Calculated properties

Formula	System	Theory	Remark	Vibrational zero-point term in the forward activation barrier for ¹H [eV]	ZPE(TS) − ZPE(initial state), D isotope [eV]	ΔZPE of the reverse barrier with hydrogen [eV]	Zero-point correction to the reverse barrier with deuterium [eV]	Zero-point energy contribution to ΔE of reaction, with hydrogen [eV]	Zero-point vibrational energy (ZPVE) correction to the energy of reaction, deuterium case [eV]
near-interface Ga dangling bond backed by three As, Al₂O₃ on In₀.₅Ga₀.₅As(110)	1.2 Å into the In0.5Ga0.5As from interface 1, the upper (110) face of In0.5Ga0.5As against Al2O3, total charge 0, reaction: Ga-H + H′2 → Ga-H′ + HH′	r²SCAN	one path at one site in one model; only H's modes are counted, with one too many at the saddle; not checked against measurements	0.031	0.022	0.055	0.039	-0.025	-0.017
an O vacancy near the interface of amorphous SiO2 on β-Ga2O3(-201)	5.1 Å into the amorphous SiO2 from interface 1, total charge +1, reaction: Si-H-Si → Si-Si + H on a nearby anion	r²SCAN	one path at one site in one model; the products have a lower arrangement; only H's modes are counted; not checked against measurements	-0.081	-0.058	-0.168	-0.119	0.087	0.061
silicon dangling bond with C_2O back-bonds near the interface of a SiO₂ layer on 3C-SiC(001)	0.8 Å into the 3C-SiC from interface 1, total charge 0, reaction: Si• + H2O → Si-OH + H	r²SCAN	one path at one site in one model; the bonds that change differ from those named; a higher saddle may be missing; more than one step, with one saddle converged; the products have a lower arrangement; only H's modes are counted; not checked against measurements	-0.240	-0.170	-0.024	-0.017	-0.216	-0.153
Ge dangling bond bonded to two Si atoms and one Ge atom near the interface between SiO₂ and fully relaxed Si₀.₅Ge₀.₅(001)	0.5 Å into the Si0.5Ge0.5 from interface 2, total charge +1, reaction: Ge-H + H on an anion → bare Ge + H2	r²SCAN	one path at one site in one model; only H's modes are counted; the same calculation in HSE06 missed its lab check	-0.112	-0.079	0.048	0.034	-0.160	-0.113
an O vacancy near the interface of SiO2 on Si0.75Ge0.25(001) strained to Si	2.0 Å into the amorphous SiO2 from interface 1, total charge 0, reaction: Si-Si + HCl → Si-Cl + H-Si	r²SCAN	one path at one site in one model; may include a change elsewhere in the stack; only H's modes are counted; not checked against measurements	-0.084	-0.059	-0.108	-0.077	0.025	0.017
O vacancy in the interfacial region between an amorphous Al₂O₃ film and the ZnO(112̄0) substrate	2.1 Å into the amorphous Al2O3 from interface 1, total charge 0, reaction: the O vacancy + H2 → 2 H on its cations	r²SCAN	one path at one site in one model; may include a change elsewhere in the stack; only H's modes are counted; not checked against measurements	-0.149	-0.105	-0.166	-0.117	0.017	0.012
near-interface Si dangling bond (back bonds: 2 Si, 1 O) in SiO₂ on Si(001)	1.2 Å into the Si from interface 1, total charge +1, reaction: Si-H + H in a bond of the channel → bare Si + H2	r²SCAN	one path at one site in one model; the reactants have a lower arrangement; only H's modes are counted; the same calculation in HSE06 missed its lab check	-0.082	-0.058	0.005	0.003	-0.087	-0.061
a Ga dangling bond (backed by three N) near the interface of Si3N4 on the polar faces of Al0.25Ga0.75N	0.6 Å into the Al0.25Ga0.75N from interface 1, the metal face, (0001), of Al0.25Ga0.75N against Si3N4, total charge 0, reaction: Ga-H → bare Ga + H on a nearby anion	r²SCAN	one path at one site in one model; a route with other bond changes is lower; the products have a lower arrangement; only H's modes are counted; not checked against measurements	-0.029	-0.021	-0.135	-0.096	0.106	0.075